BaZnOTe (space group Cmcm); r2SCAN+rVV10; mean electron effective mass 0.36 m_e
Cs-Rb-Ga compound Cs₂RbGa₉ (space group I4̄m2); r²SCAN; mean electron effective mass 0.19 m_e
hexagonal LiI; r2SCAN+rVV10; mean electron effective mass 0.36 m_e
CsKLiCl₃ (cesium potassium lithium chloride) (space group Cmcm); r2SCAN+rVV10; mean electron effective mass 0.47 m_e
4H-PbI2 (space group P63mc); r2SCAN+rVV10; mean electron effective mass 0.39 m_e
Cu₂CdSiSe₂S₂ (space group Fmm2); r²SCAN; mean electron effective mass 0.19 m_e
CsRbTeF₆ (space group P3); r²SCAN; mean electron effective mass 4.30 m_e
CsNa(BF₄)₂ (space group R3̄); r²SCAN; mean electron effective mass 0.60 m_e
Ca₃MgS₄ (calcium magnesium sulfide) (space group P4/mmm); r²SCAN; mean electron effective mass 0.47 m_e
K2MoOCl5 (space group Pnma); r2SCAN+U+rVV10; mean electron effective mass 13.00 m_e
Cs₂LaPuO₆ (cesium lanthanum plutonium oxide) (space group Fm3̄m); r²SCAN; mean electron effective mass 22.00 m_e
Na2CeSbTe4 (space group P2/m); r2SCAN+rVV10; mean electron effective mass 0.30 m_e
In7Se10 (space group R32); r2SCAN+rVV10; mean electron effective mass 0.22 m_e
BiGaCr₂S₆ (bismuth gallium chromium sulfide) (space group P2₁/m); r²SCAN; mean electron effective mass 3.50 m_e
Cu₁₀Zn₂Sb₄S₁₃ (space group I4̄2m); r²SCAN; mean electron effective mass 0.77 m_e
Nd₆Si₄S₁₇ (space group P1̄); r²SCAN; mean electron effective mass 4.40 m_e
Cu₂Cd₃Br₈ (copper cadmium bromide) (space group C2/m); r2SCAN+rVV10; mean electron effective mass 0.28 m_e
C₁₃H₁₅O₄P (space group P2₁); r2SCAN+rVV10; mean electron effective mass 4.10 m_e
C₁₀H₁₃Br₂N (space group Fdd2); r2SCAN+rVV10; mean electron effective mass 5.10 m_e
Sr7Y6SF30 (space group R-3); r²SCAN; mean electron effective mass 25.00 m_e
Na2CePrSe4 (space group P2/m); r2SCAN+rVV10; mean electron effective mass 0.71 m_e
Cs₆AgCl₅ (cesium silver chloride) (space group C2/m); r2SCAN+rVV10; mean electron effective mass 1.40 m_e
Rb2LaCeTe4 (space group P2/m); r2SCAN+rVV10; mean electron effective mass 26.00 m_e
RbKTe2 (space group P-62m); r2SCAN+rVV10; mean electron effective mass 0.30 m_e
RaMoN3 (space group C2/m); r²SCAN; mean electron effective mass 3.10 m_e
Na(H₃PO₄)(H₂PO₄) (space group P2₁/c); r²SCAN; mean electron effective mass 0.55 m_e
BaSrMgTe₃ (barium strontium magnesium telluride) (space group Pnma); r2SCAN+rVV10; mean electron effective mass 0.41 m_e
HgIn₂SnBr₄ (mercury indium tin bromide) (space group C2/m); r2SCAN+rVV10; mean electron effective mass 0.34 m_e
Cd₂Co₃O₈ (cadmium cobalt oxide) (space group P1̄); r2SCAN+U; mean electron effective mass 5.50 m_e
Mn(SeO₄)₂ (space group C2/m); r2SCAN+rVV10; mean electron effective mass 3.40 m_e
CsNpTeSe (space group R3m); r2SCAN+rVV10; mean electron effective mass 0.58 m_e
Sr2Bi2O2Te3 (space group C2/m); r2SCAN+rVV10; mean electron effective mass 0.35 m_e